| compound | space group | case | method | remark | mean electron mass [electron masses] | experimental value |
|---|---|---|---|---|---|---|
| zinc blende ZnSe | #216 | - | GGA-PBE | - | 0.09 | electron mass = 0.16 m_e (298 K, density-of-states) |
| cubic antiperovskite Ca$_{3}$NSb | - | - | DFT-LDA | doubtful: the gap is so narrow that the bands may be inverted | 0.10 | - |
| trigonal CdMgSe$_{2}$ | #156 | - | GGA-PBEsol | - | 0.12 | - |
| trigonal AlInP$_{2}$ | #156 | on the lattice of GaAlP2 | DFT-LDA | - | 0.33 | - |
| LiAgCl2 | P4/mmm | - | GGA-PBEsol | - | 0.29 | - |
| cubic perovskite CsCaF3 | Pm-3m | - | LDA+SOC | - | 0.44 | - |
| zinc-blende BeS | F-43m | +2.4% uniaxial strain along [111], other dimensions held | r2SCAN meta-GGA | - | 0.37 | - |
| cassiterite (stannic oxide) | - | - | MS2 | - | 0.19 | electron mass = 0.3 m_e (density-of-states) |
| tetragonal Al$_{3}$AsSb$_{2}$ | #119 | - | PW91 | - | 0.10 | - |
| rock salt silver(I) chloride | - | - | optB88-vdW | - | 0.27 | electron mass = 0.43 m_e (polaron) |
| zinc blende ZnO | - | +2% biaxial strain in the (001) plane, other dimensions held | GGA-PBE | - | 0.12 | unstrained ZnO (wurtzite, P63mc): electron mass = 0.28 m_e (isotropic) |
| In2AlPAs2 | I-4m2 | - | DFT-LDA | - | 0.04 | - |
| GeSiC2 | R3m | +1.6% biaxial strain in the (0001) plane | GGA-PBE | - | 0.33 | - |
| trigonal Mg$_{2}$SrN$_{2}$ | #164 | +1.6% biaxial strain in the (0001) plane, other dimensions held | r2SCAN meta-GGA | - | 0.22 | - |
| zinc blende ZnS | - | at 4.5 GPa | r2SCAN meta-GGA | - | 0.20 | ZnS (zincblende, F-43m) at ambient pressure: electron mass = 0.34 m_e (average mass at zone centre) |
| trigonal Zn$_{2}$CaP$_{2}$ | #164 | - | revPBE | - | 0.34 | - |
| ferroelectric LN | - | - | GLLB-SC | doubtful | 1.28 | - |
| tetragonal Cd$_{2}$SSe | #115 | +2% uniaxial strain along [001] | AM05 | - | 0.08 | - |
| tetragonal Al$_{2}$PSb | #115 | +0.75% uniaxial strain along [001] | PBE+D3 | doubtful | 0.21 | - |
| ceria (CeO2) | Fm-3m | +2% uniaxial strain along [111], other dimensions held | LAK | doubtful | 3.78 | - |
| MgZnO2 | P-4m2 | -1.6% biaxial strain in the (100) plane | GGA-PBEsol | - | 0.26 | - |
| rhombohedral InScN$_{2}$ | #160 | at 5 GPa | DFT-LDA | - | 0.21 | - |
| rock salt sodium bromide | - | at 6 GPa | PBE+D4 | - | 0.30 | - |
| calcite-type aluminium orthoborate | #167 | - | DFT-LDA | - | 0.96 | - |
| Na2O | Fm-3m | - | GGA-PBEsol | - | 0.32 | - |
| tetragonal GaYN$_{2}$ | #115 | +1.5% biaxial strain in the (110) plane | GGA-PBE | - | 0.22 | - |
| B3 beryllium telluride | - | +2% uniaxial strain along [111] | mBJ | - | 0.41 | - |
| NaCl-type barium sulphide | - | -1.5% biaxial strain in the (111) plane | GLLB-SC | - | 0.46 | - |
| cubic perovskite caesium cadmium fluoride | - | +1% biaxial strain in the (001) plane | rSCAN | - | 0.42 | - |
| antifluorite lithia | - | - | GGA-PBE | - | 0.52 | - |
| tetragonal K$_{2}$ICl | #123 | - | PBE+D3(BJ) | - | 0.39 | - |
| rhombohedral cadmium zirconate | #148 | - | GGA-PBEsol | - | 0.51 | - |